1. MnB (Cmcm, No. 63), Fe-for-Mn substitution, on 1 of 12 sublattice sites: r2SCAN lattice constant a 2.970 Å, lattice constant b 7.638 Å, lattice constant c 2.941 Å, mean distance from the doped site to its 7 nearest neighbours 2.189 Å, change in volume per atom -0.044 %
2. Sn5Ge2Si5 (P1), neutral Ge-on-Sn antisite (site 2 of 5), 24-atom cell: rSCAN calculated gap between filled and empty levels 0.000 eV